Calculated properties

| crystal | symmetry | system | theory | remark | result |
|---|---|---|---|---|---|
| gaseous ZrF4(thf)⁻ | - | doublet, anion of: tetrafluoro(tetrahydrofuran)zirconium | ωB97X-D3(BJ) | the ion is at best metastable | shortest distance from the central zirconium atom to a ligand fluorine atom 1.984 Å; longest Zr–F distance from the central atom to a ligand 2.037 Å; distance between the zirconium and oxygen atoms 2.553 Å; smallest fluorine–zirconium–fluorine angle 93 °; largest ∠F–Zr–F 156 °; F-Zr-O bond angle (min.) 74 ° |
| SiO2 on Si(001) under 1.5% biaxial tension | - | interstitial H (charge +1; 8.2 Å into the Si from the interface; nearest its centre are H at 0.0 Å, Si at 1.6 Å and Si at 1.6 Å) in a stack | PBEsol on HSE06 geometries | atoms' shifts narrowly missed their lab check; one small model of the interface | defect-induced Si 2p core-level binding-energy shift without final-state effects, for an individual atom 4.1 Å from the defect centre 0.32 eV |
| [Ti(C6H5O3)(OH)3(H2O)](aq) | - | distorted octahedral, singlet, ligand bound by 1 carbonyl O and 1 phenolic O; ligand, in any protonation state: maltolate | B3LYP-D4/C-PCM with no outer waters | - | highest harmonic vibrational frequency 3833 cm^-1 |
| (La, N) co-substituted perovskite SrTiO3 (1 La on Sr sites and 1 N on O sites per 8 formula units) | - | lowest arrangement found, stress-free, space group P1, pseudocubic axes a ≤ b ≤ c, single domain at 0 K and fixed strain | DFT-PBEsol | the same calculation in r2SCAN+rVV10 missed its lab check; a very soft mode makes the permittivity uncertain along one axis; functionals disagree on whether it's polar; the cell is polar, so this may be a frozen ferroelectric's response; omits the quantum motion that keeps real SrTiO3 non-polar | mean zero-frequency dielectric permittivity ε(0) 293; static dielectric constant along a 321; static relative permittivity along the b axis 220; εc(0) 338 |
| one Ni atom on free-standing monolayer 1T-PtSe2 with one Pt vacancy | - | - | HSE06+rVV10 on r²SCAN+rVV10 geometries | not checked against measurements; a much deeper state that heals the lattice may be missing; a lower state that displaces an atom of the sheet isn't counted | energy barrier for passing through the monolayer from its lowest-energy site 1.34 eV |
| Si(100)-(2×1) surface with one OH and one H per dimer and all OH groups aligned on one side of the row | - | reaction O-H* + SiMe3(NMe2) → O-SiMe3* + HNMe2 (SiMe3(NMe2) = (dimethylamino)trimethylsilane), 1.18 nm² cell, gas at 10 Pa | transition-state theory on r²SCAN+rVV10 | this method missed its lab check on sticking probabilities | base-10 logarithm of the per-site net rate in s⁻¹ at 150 °C, assuming no competing reactions -0.8; base-10 logarithm of the per-site net rate in s⁻¹ at 250 °C, assuming no competing reactions -1.1; base-10 logarithm of the per-site net rate in s⁻¹ at 350 °C, assuming no competing reactions -1.3; base-10 logarithm of the per-site net rate in s⁻¹ at 450 °C, assuming no competing reactions -1.5 |
| aqueous cleavage of the Si-O bond of SiF2-O in the ring SiF2O(SiH2O)2 (a cluster model of strained SiO2) by water (helped by H3PO4) | - | 3 further explicit waters, etchant at 1 mol/L, associative path | PBE0-D3(BJ)/SMD//B3LYP-D4 | this method missed its lab check | ΔG‡(25 °C, largest rise from reactants or any earlier minimum) 52.9 kJ mol⁻¹; log10 k (Eyring, per bond, k in s⁻¹, 25 °C, 1 M etchant) 3.5 |
| peroxide defect (q = +2) formed by hole self-trapping in amorphous In-Zn oxide with In:Zn = 1:3 | - | on atoms within a few Å of an O site at the top of the valence band, originally bonded to Zn at 1.91 Å, Zn at 1.93 Å, Zn at 1.97 Å, Zn at 2.18 Å | hybrid DFT (HSE06) | a learned potential made the glass; not checked against measurements, and a related check on crystals missed; one site in one model | trap depth Ec − Et (2+/0) 1.14 eV; trap level Et − Ev (2+/0) 0.94 eV |
| gaseous Ti(NMe2)⁺ | - | triplet, cation of: (dimethylamido)titanium | ωB97M-V//ωB97X-D3(BJ) | the singlet is spin-contaminated, so the true gap is probably about twice this | S–T gap E_singlet − E_triplet (without ZPVE) 0.37 eV |
| amorphous InGaZnO4 with a low mass density of 5.53 g cm⁻³ | - | In atom (neighbours O at 2.11, 2.19, 2.21 and 2.38 Å; H at 2.10 Å; nearest metal Ga at 3.03 Å; 1.94 Å from the defect) with the most spin in its sphere at an O vacancy holding one H (charge 0; as H on metal; the missing O was bonded to 2 In and 1 Ga; nearest metals In at 1.9 Å, Ga at 2.0 Å, In at 2.2 Å, Zn at 3.9 Å and Zn at 3.9 Å) | DFT (r2SCAN) | not checked against measurements; a learned potential made the glass; this method's Ga and In couplings were 30 to 70% too small in two measured radicals; the isotropic part lacks core polarization; this form is never the stable one in HSE06 | ¹¹⁵In isotropic hyperfine coupling constant 2484 MHz; ¹¹⁵In HFCC (smallest-magnitude principal component) 2418 MHz; intermediate-magnitude principal value of the ¹¹⁵In hyperfine tensor 2425 MHz; principal hyperfine parameter Aii of ¹¹⁵In (largest in magnitude) 2607 MHz |
| gas-phase DEA reaction SnCl2(CO) + e⁻ → SnCl(CO)⁻ + Cl | - | - | r²SCAN-D4//ωB97X-D3(BJ) | not checked against measurements | minimum energy thermochemically required for the reaction at 0 K 2.22 eV |
| gas-phase dissociative ionization e⁻ + WCp(NO) → WCp + NO⁺ + 2 e⁻ | - | - | B2GP-PLYP-D3(BJ)//ωB97X-D3(BJ) | not checked against measurements; a ground state's spin is unsure; a structure keeps a stray imaginary mode | minimum energy thermochemically required for the reaction at 0 K 13.02 eV |
| non-crystalline SiO2 with 4.1 surface OH groups per square nanometer | - | reaction O-H* + Ru(EtCp)(dmpd) → O-Ru(EtCp)* + Hdmpd (Ru(EtCp)(dmpd) = (2,4-dimethylpentadienyl)(ethylcyclopentadienyl)ruthenium) at a full inhibitor layer of (dimethylamino)trimethylsilane (bound by SiMe3(NMe2) + H* → SiC3H9* + C2H7N; 2.8 per nm²), 1.45 nm² cell, gas at 10 Pa | transition-state theory on ωB97M-V//r²SCAN+rVV10 | not checked against measurements; from a constrained structure, not a true saddle; one patch of a glass that a learned potential made; the slab has a lower form; with estimated vibrations | base-10 logarithm of the per-site net rate in s⁻¹ at 150 °C, assuming no competing reactions -25.7; base-10 logarithm of the per-site net rate in s⁻¹ at 250 °C, assuming no competing reactions -21.1; base-10 logarithm of the per-site net rate in s⁻¹ at 350 °C, assuming no competing reactions -18.0 |
| CH3NC(CH3)(O)O(a) → CH3C(O)O(a) + CH3N(a) on the copper (111) surface | - | - | RPBE//rev-vdW-DF2 | - | intrinsic activation energy of the surface step, from the adsorbed reactant 0.24 eV |
| gaseous AlCl2(hfac)⁻ | - | doublet, anion of: dichloro(hexafluoroacetylacetonato)aluminium | ωB97X-D3(BJ) | - | Hirshfeld charge q(Al) 0.50 e; Hirshfeld charge on each Cl atom -0.31 e; Hirshfeld charge on the hexafluoroacetylacetonato ligand -0.89 e; Hirshfeld Nα − Nβ for the Al atom 0.02; integrated spin density on each Cl atom (Hirshfeld partitioning) 0.00; Hirshfeld spin population on the hexafluoroacetylacetonato ligand 0.98 |
| adsorbate-free Si(001)-(2×1) | - | reaction N (adatom) + Si (top layer) → N (top layer) + Si (adatom) (incorporation of an adatom), 2.36 nm² cell | r²SCAN+rVV10 | not checked against measurements | incorporation energy (negative if favorable) -0.40 eV |
| amorphous multicomponent oxide with In, Ga and Zn cations in a mole ratio of 10:1:1 | - | O atom (neighbours In at 2.11 Å (which has 5 O), In at 2.23 Å (6 O), In at 2.25 Å (5 O), In at 2.42 Å (5 O); 2.62 Å from the defect) at an O vacancy (charge 0; the missing O was bonded to 3 In; nearest metals In at 1.8 Å, In at 1.8 Å, In at 3.0 Å, In at 3.2 Å and In at 3.5 Å), 1 eV broadening, energy scale calibrated to ZnO's measured peak | r²SCAN with half a core hole | not checked against measurements; a learned potential made the glass | O K-edge absorption cross section at the 1st of 4 peaks 1.19 Mb; σ_peak (O K-edge, 2nd of 4 peaks) 0.95 Mb; O K-edge XAS peak height (absolute cross section, 3rd of 4 peaks) 0.87 Mb; O K-edge absorption cross section at the 4th of 4 peaks 0.37 Mb |
| 180° ferroelectric domain wall parallel to (010) in the polar orthorhombic (Pca2_1) phase of HfO2 | - | with the tetragonal pattern kept and the polar layers in register | DFT-PBEsol | not checked against measurements | EDW 394.3 mJ/m²; wall-migration barrier for the entire wall advancing one step, each O staying in its own cation tetrahedron 71.2 mJ/m²; difference in polarization between the two sides of the wall, O staying in its cation tetrahedron 108.7 μC/cm2 |
| gas-phase dissociation TaCl(OEt) → TaCl + OEt | - | - | ωB97M-V//ωB97X-D3(BJ) | not checked against measurements; a ground state's spin is unsure; spin-contaminated; a structure keeps a stray imaginary mode | bond strength (BDE, 0 K) 5.35 eV |
| polar orthorhombic (Pca21) Hf0.5Zr0.5O2 with Ca on 3.12% of the cation sites and compensating vacancies on 1.56% of the O sites | - | (001) film at +2% biaxial strain, one quasi-random Zr16Hf15CaO63 cell, uniform polarization reversal through the tetragonal structure | DFT (LDA) | not checked against measurements; the tetragonal structure is no minimum here, so the path may pass by others | energy difference between the reversed and initial states at fixed dopant positions 12.6 meV per formula unit; ferroelectric polarization Ps along c, half of the total reversal 2P_s 46.1 μC/cm2 |
| the reaction SiH4* → SiH3* + H* on Mo(321) | - | - | harmonic transition-state theory on rev-vdW-DF2 | this method missed its lab check on barriers; the path may rise further; it probably has a faster way to split; only an estimate, as no saddle converged; a reactant or product has no intact minimum | log10 of the reverse rate constant in s⁻¹ at 300 °C, per site at unit coverages 3.2 |
| SrPdIn4 | Cmcm | r2SCAN structure, axes a < c < b | LAK + Boltzmann transport with a constant mean free path | not checked against measurements | three-axis-averaged transverse orbital Δρ/ρ(0) at Bℓ = 100 T nm (ℓ the mean free path) 3.7 %; three-axis-averaged transverse orbital Δρ/ρ(0) at Bℓ = 1000 T nm (ℓ the mean free path) 72 %; longitudinal orbital MR ratio [ρ(B) − ρ(0)]/ρ(0) at Bℓ = 100 T nm, three-axis mean 1.4 %; longitudinal orbital MR ratio [ρ(B) − ρ(0)]/ρ(0) at Bℓ = 1000 T nm, three-axis mean 21 % |
| CoSi2(111) (bare, Si-Co-Si termination) | - | C atom (bonded to 2 H and 2 C) of intact adsorbed EtCOOH, coverage 0.91 per nm² | PBEsol ΔSCF on r²SCAN+rVV10 geometries | its lab check passed, but had no case like this; at best metastable, as a reacted form is lower; the hole is probably overscreened in this small cell; a charge-transfer final state, so the main line may lie higher | C 1s core-electron binding energy (CEBE) from EF on a scale anchored to one measured line 286.10 eV |
| aqueous cleavage of the Si-O bond of Si(OSiH3)2(SiH3)-OSiH3 (a cluster model of silicon's native oxide) by HF | - | 3 further explicit waters, etchant at 1 mol/L, associative path | LC-ωPBE-D3(BJ)/SMD//B3LYP-D4 | this method missed its lab check | ΔG‡(25 °C, largest rise from reactants or any earlier minimum) 60.6 kJ mol⁻¹; log10 k (Eyring, per bond, k in s⁻¹, 25 °C, 1 M etchant) 2.2 |
| a-Si3N4 surface bearing 4.3 NH2 groups and 4.3 NH groups per nm² | - | reaction N-H* + SiH2(NEt2)2 → N-SiH2(NEt2)* + HNEt2 (SiH2(NEt2)2 = bis(diethylamino)silane), 2.33 nm² cell, gas at 10 Pa | transition-state theory on ωB97M-V//r²SCAN+rVV10 | r2SCAN+rVV10 missed its lab check on sticking probabilities; its edge-sharing tetrahedra may be unusually reactive; one patch of a glass that a learned potential made; the slab has a lower form | base-10 logarithm of the per-site net rate in s⁻¹ at 150 °C, assuming no competing reactions -9.7; base-10 logarithm of the per-site net rate in s⁻¹ at 250 °C, assuming no competing reactions -8.5; base-10 logarithm of the per-site net rate in s⁻¹ at 350 °C, assuming no competing reactions -7.6; base-10 logarithm of the per-site net rate in s⁻¹ at 450 °C, assuming no competing reactions -7.0 |
| one H atom captured in an O vacancy in a-InGaZnO_x (In:Ga:Zn = 2:1:1) | - | mean over 4 sites with 3 In + 1 Zn around the site | hybrid DFT (HSE06) | a learned potential made the glass; not checked against measurements | lowest saddle-point energy relative to the metal-bound H state for a single hop to a hydroxyl, q = +1 1.19 eV |
| amorphous multicomponent oxide with In, Ga and Zn cations in a mole ratio of 4:1:1 | - | O atom (bonded to 3 In at 2.06 to 2.11 Å), defect-free, quenched sample 1 | r²SCAN with semicore states | such values missed their lab check; a learned potential made the glass | ¹⁷O quadrupole coupling constant (C_Q) 4.75 MHz |
| the gas-phase reaction cyclo[C(CH2CH3)CH2CH2CHCHCH] → cyclo[C(CH2CH3)CH2CHCHCHCH] + H | - | - | ωB97M-V//PBE0-D3(BJ) | not checked against measurements | heat of reaction, ΔH, at 298 K 312.9 kJ mol⁻¹ |
| cadmium-doped HfO2 in the polar Pca2_1 phase, Cd on 9.38% of cation sites with compensating V_O on 4.69% of O sites | - | stress-free, one quasi-random Hf29Cd3O61 cell, single domain, axis 1 the long one and 3 along the polarization as counted from fluorite | DFT-PBEsol | not checked against measurements | d33 -1.9 pm/V; d31 0.3 pm/V; d32 -2.7 pm/V; d15 3.9 pm/V; d24 8.7 pm/V; effective thin-film piezoelectric constant d33,f, clamped in plane, along c -2.77 pm/V |
| cubic SrTiO3 | - | C on the O site (C_O), in the growth that favours it most, with chemical potentials relative to the elements of 0 eV for C and -4.55 eV for O | r²SCAN with HSE06 band edges | not checked against measurements | E_f(q = +4, EF = E_VBM) -6.90 eV; E_f(q = +2, EF = E_VBM) -1.41 eV; E_f(q = +1, EF = E_VBM) 1.05 eV; E_f(q = 0, EF = E_VBM) 3.90 eV; E_f(q = -1, EF = E_VBM) 6.22 eV; E_f(q = -2, EF = E_VBM) 8.66 eV |
| CH3CCHN(CH3)CH3/NiAl(110) with mixed Al/Ni termination | - | - | RPBE//rev-vdW-DF2 | the same calculation in rev-vdW-DF2 missed its lab check | formation energy w.r.t. CH4(g) + NH3(g) + H2(g) 6.88 eV |
| gaseous Ir(hfac)(C2H4) | - | name: (ethylene)(hexafluoroacetylacetonato)iridium | ωB97X-D3(BJ) | - | Hirshfeld charge q(Ir) 0.22 e; Hirshfeld charge on the hexafluoroacetylacetonato ligand -0.18 e; q_Hirshfeld(C2H4) -0.04 e |